{"compound": "Co₃PtGeSi₃", "space_group": "Pm", "method": "DFT-PBEsol", "remark": "doubtful", "density of states within about 0.2 eV of the Fermi level [states/eV per atom]": 0.333}
{"compound": "Hf₅Al₂C₃", "space_group": "R3̄m", "system": "(0001) in-plane biaxial strain of -2.4%", "method": "DFT-PBEsol", "remark": "doubtful", "density of states within about 0.2 eV of the Fermi level [states/eV per atom]": 0.267}
{"compound": "MnFe₂", "space_group": "P3̄m1", "system": "(0001) in-plane biaxial strain of -2%", "method": "DFT-PBEsol", "density of states within about 0.2 eV of the Fermi level [states/eV per atom]": 1.171, "spin polarisation near the Fermi level [%]": 50.48, "largest spin moment on one atom [μB]": 2.052, "mean in-plane stress, positive in tension [GPa]": -11.46}
{"compound": "PtPdNi₂Si₄", "space_group": "Pm", "system": "(001) in-plane biaxial strain of +1.2%", "method": "DFT (r2SCAN)", "density of states within about 0.2 eV of the Fermi level [states/eV per atom]": 0.234, "energy relative to the unstrained cell [meV/atom]": 3.174, "mean in-plane stress, positive in tension [GPa]": 3.274}